DFT results

HSE06 gives BiCu3O4 [#223] a calculated band gap of 0.00 eV. r2SCAN predicts that CuFeRh4Se8 [#216] has a nearest neighbours (Fe–Se) of 2.40 Å, a nearest neighbours (Cu–Se) of 2.43 Å and a nearest neighbours (Rh–Se) of 2.47 Å. r2SCAN predicts that Ca6RhGa2 [#189] has a wavelength (dip in reflectance) of 390 nm and a reflectance (dip in reflectance) of 38 %. r2SCAN gives Cu2MnAl Heusler alloy [#225] a nearest neighbours (Cu–Al) of 2.56 Å and a nearest neighbours (Cu–Mn) of 2.56 Å. r²SCAN shifted to the HSE06 gap gives NaZnMoO4(OH) [#62] a refractive index at long wavelengths of 1.88, an electronic permittivity of 3.52, a refractive index at 589 nm of 1.92, a birefringence at long wavelengths of 0.036, a birefringence at 589 nm of 0.040 and a Abbe number of 32. r2SCAN gives Ba3SrAu4 [Im-3m] a colour CIELAB (L*) of 70, a colour CIELAB (a*) of -5, a colour CIELAB (b*) of 27 and a colour CIELAB (C*) of 28. r²SCAN+rVV10 predicts that Zn2PaI8 [#12] has an energy above hull of 56 meV/atom, a cohesive energy of 2.81 eV/atom, a density of 4.31 g/cm³ and a formation energy with spin-orbit coupling of -0.807 eV/atom. r²SCAN with spin–orbit coupling gives alpha-quartz-type boron arsenate a valence spin splitting of 0.00 meV and a conduction spin splitting of 0.00 meV. r2SCAN gives TiMnRu2 [#123] a reflectance (450 nm) of 64 %, a reflectance (550 nm) of 59 %, a reflectance (633 nm) of 56 % and a reflectance (650 nm) of 55 %. r2SCAN gives CeGdCu2O2Te2 [#99] an electrons per atom (filled shells, Te 5s) of 1.7, a band centre from the valence band top (filled shells, Te 5s) of -12.32 eV, an electrons per atom (filled shells, Te 5p) of 4.8 and a band centre from the valence band top (filled shells, Te 5p) of -3.85 eV. r2SCAN gives Hf2Co3Cu4 [#69] a quadrupole coupling size (Cu) of 17.0 MHz and a highest NQR line (Cu) of 9.35 MHz. r2SCAN gives V6AuAl [#200] a net moment of 0.00 μB/atom. r2SCAN predicts that Sr2Pt2O7 [#227] has a states at the Fermi level per eV per atom of its element (Sr 4d) of 0.044, a states at the Fermi level per eV per atom of its element (Pt 5d) of 0.35 and a states at the Fermi level per eV per atom of its element (O 2p) of 0.22. r2SCAN gives La5Pt2Sn [I4/mcm] a magnetisation of 0.024 T and a spin polarisation at Fermi level of 10 %. r²SCAN+rVV10 predicts that Ba6As3P [#14] has an electron mass (along b) of 0.31 m_e and an electron mass (across that direction) of 0.28 m_e. r2SCAN gives Sr3Ca3Zn4 [#38] a nearest neighbours (Zn–Zn) of 2.57 Å, a nearest neighbours (Ca–Zn) of 3.22 Å and a nearest neighbours (Sr–Zn) of 3.38 Å. r²SCAN shifted to the HSE06 gap predicts that LiSc2RuO6 [#14] has a calculated onset above band gap of 0.08 eV, an onset of direct absorption at 10 per μm of 2.91 eV, a direct absorption at 589 nm of 0.00 per μm and an efficiency of an ideal solar cell 0.5 μm thick by direct absorption of 9.0 %. r2SCAN gives Y8MnIn3 [P63mc] a net moment of 0.17 μB/atom. r2SCAN gives Rb2Au3Tl [#51] a field gradient Vzz (Tl) of 20.4 ×10²¹ V/m² and a field gradient's asymmetry (Tl) of 0.03. HSE06 gives C12H26O2 [P21/c] a calculated least direct gap of 7.55 eV and a calculated band gap with spin-orbit coupling of 7.46 eV. r²SCAN+rVV10 shifted to the HSE06 gap predicts that Hf3ZrS8 [#166] has a calculated onset above band gap of 1.02 eV, an onset of direct absorption at 10 per μm of 2.82 eV, a direct absorption at 589 nm of 0.21 per μm and an efficiency of an ideal solar cell 0.5 μm thick by direct absorption of 9.8 %. r2SCAN predicts that Cs2Hg3F8 [#12] has an energy of formation of -2.02 eV/atom. r²SCAN+U predicts that Ag2CuCoF6 [P21/c] has a magnetisation of 0.19 T. r²SCAN+rVV10 gives AuUI6 [#12] a sizes of spin moments (with spin-orbit coupling, Au) of 0.15 μB, a sizes of spin moments (with spin-orbit coupling, U) of 1.61 μB and a net spin moment (with spin-orbit coupling) of 0.96 μB per formula unit. r2SCAN gives Tm3Co11B4 [#191] a mean Bader charge (Tm) of 1.58 e, a mean Bader charge (Co) of -0.25 e and a mean Bader charge (B) of -0.49 e. r²SCAN+U gives SrMnTeO6 [#149] a net moment of 0.00 μB/atom. r2SCAN predicts that HfRhAu2 [#129] has a reflectance (450 nm) of 52 %, a reflectance (550 nm) of 48 %, a reflectance (633 nm) of 45 % and a reflectance (650 nm) of 45 %. r2SCAN gives Li4CuPu3S8 [R-3m] a mean Bader basin volume (Li) of 3.9 Å³, a mean Bader basin volume (Cu) of 12.8 Å³, a mean Bader basin volume (Pu) of 18.9 Å³ and a mean Bader basin volume (S) of 29.1 Å³. HSE06 gives Sc2S2BrCl [Pmm2] a calculated least direct gap of 3.10 eV and a calculated band gap with spin-orbit coupling of 3.03 eV. r2SCAN predicts that Ti5NbC3 [C2/m] (remark: metallic, and in good metals electrons carry most of the heat) has a bulk over shear modulus of 1.70, a longitudinal sound speed of 8.42 km/s, a transverse sound speed of 4.83 km/s, a mean sound speed of 5.37 km/s, a Debye temperature of 674 K and a minimum lattice thermal conductivity of 1.8 W/(m K). r²SCAN+rVV10 shifted to the HSE06 gap gives Ag5AlCl8 [I-4m2] an onset of direct absorption at 1 per μm of 3.28 eV, a calculated onset above band gap of 0.09 eV, an onset of direct absorption at 10 per μm of 4.31 eV, a direct absorption at 589 nm of 0.00 per μm and an efficiency of an ideal solar cell 0.5 μm thick by direct absorption of 2.1 %. r2SCAN predicts that Ag6Ga5Al [C2/m] has a colour CIELAB (L*) of 92, a colour CIELAB (a*) of -1, a colour CIELAB (b*) of 0.00 and a colour CIELAB (C*) of 1.